Computed values

When an O monovacancy complexed with substitutional La on the Hf site (V_O–La_Hf) in ordered Hf0.5Zr0.5O2 (space group Pc, no. 7) (polar orthorhombic phase, Hf and Zr in alternate (001) planes, charge -2, spin 1/2, on the O site with 2 Hf and 1 Zr at a mean 2.11 Å, about C1 symmetry, nucleus: Zr with 7 O at 2.00 to 2.29 Å, with the most spin) is calculated with PBEsol on HSE06 geometries (remark: not checked against measurements), the e²qQ/h (⁹¹Zr) is -30.0 MHz.
We ran DD-PBE0 on HSE06 geometries on substitutional Ga on the Zr site complexed with substitutional Al on the Zr site (Ga_Zr–Al_Zr) in monoclinic ZrO2 (space group P2_1/c, no. 14) (charge -1, spin 1/2, about C1 symmetry, nucleus: Zr with 7 O at 2.05 to 2.28 Å, 3.44 Å from the atom with the most spin) (remark: this charge is never the stable one) and found that its e²qQ/h (⁹¹Zr) is -25.9 MHz and its Voronoi atomic spin population ρ is -0.001 electrons.
We ran r2SCAN on HSE06 geometries on Ge on Al's site next to Zr on Al's site in wurtzite AlN (space group P63mc) (charge +1, spin 1/2, about Cs symmetry, nucleus: Zr with 5 N at 2.04 to 2.71 Å, part of the defect and with the most spin) (remark: not checked against measurements; this charge is never the stable one) and found that its e²qQ/h (⁹¹Zr) is -26.7 MHz.
We ran HSE06 on substitutional Y on the Zr site complexed with substitutional P on the Si site (Y_Zr–P_Si) in zircon (ZrSiO4) (charge +1, spin 1/2, about Cs symmetry, nucleus: Zr with 8 O at 2.06 to 2.28 Å, 2.28 Å from the atom with the most spin) and found that its e²qQ/h (⁹¹Zr) is -24.7 MHz, its asymmetry of the EFG tensor is 0.14, its Voronoi atomic spin population ρ is -0.010 electrons, its s-orbital spin population in the atom's PAW sphere is -0.001 electrons, its l = 1 component of the spin population in the atom's PAW sphere is -0.001 electrons and its d-orbital spin population in the atom's PAW sphere is -0.007 electrons.